First-principles data

ZrCu4Si2 (P42/mnm) was studied in r2SCAN, where its formation energy per atom equals -0.39 eV per atom. Within r2SCAN, VPd6Au (Fm-3m) is found to have a formation energy per atom of -0.14 eV per atom. Ba2CdAs2 (Cmc21) was studied in r2SCAN, where its formation energy per atom equals -1.16 eV per atom. Ca3Nb3B12F (P-62m) (spin-restricted) was studied in r2SCAN, where its formation energy per atom equals -0.66 eV per atom. Within r2SCAN+rVV10, HgCd2Te3 (P3m1) is found to have a formation energy per atom of -0.40 eV per atom. Ca2LaTaO6 (P21) was studied in r2SCAN, where its formation energy per atom equals -3.46 eV per atom. La3AgSn3 (C2/m) was studied in PBEsol, where its formation energy per atom equals -0.74 eV per atom. Zn7MnIn16O32 (P-43m) was studied in r2SCANh, where its formation energy per atom equals -1.78 eV per atom. LaPS (Pnma) was studied in HSE06, where its formation energy per atom equals -1.85 eV per atom. Within PBEsol, AuGa (Pnma) is found to have a formation energy per atom of -0.25 eV per atom. Within r2SCAN, KCdB3O6 (C2/c) is found to have a formation energy per atom of -2.34 eV per atom. Sc20Si4CS16 (P-4) (spin-restricted) was studied in r2SCAN, where its formation energy per atom equals -1.74 eV per atom. Zr4CoN2 (Cmcm) was studied in r2SCAN, where its formation energy per atom equals -1.25 eV per atom. Y15CrAu16 (Fm-3m) was studied in r2SCAN, where its formation energy per atom equals -0.86 eV per atom. AgSnF6 (P-1) was studied in r2SCAN, where its formation energy per atom equals -2.17 eV per atom. Experimentally, VP (P63/mmc) has a formation enthalpy of -255.2 kJ/mol (298 K). Within optB86b-vdW, NiAs-type vanadium phosphide (P63/mmc) is found to have a formation energy per atom of -0.86 eV per atom. Within r2SCAN, Pa2AuAl3 (P63/mmc) is found to have a formation energy per atom of -0.45 eV per atom. V7Ge (Im-3m) was studied in r2SCAN, where its formation energy per atom equals -0.18 eV per atom. β-thulium disilicate was studied in HSE06, where its formation energy per atom equals -3.41 eV per atom. KCuTe3 (C2/c) (spin-restricted) was studied in HSE06, where its formation energy per atom equals -0.42 eV per atom. MgSc2O4 (Fd-3m) was studied in r2SCAN, where its formation energy per atom equals -3.56 eV per atom. Within r2SCAN, MnBe7Sn8Sb16 (I-4) is found to have a formation energy per atom of -0.03 eV per atom. Within r2SCAN, ScAs5 (P21/m) is found to have a formation energy per atom of -0.37 eV per atom. Ca2BiO2(AsO4) (Cmc21) was studied in r2SCAN, where its formation energy per atom equals -2.30 eV per atom.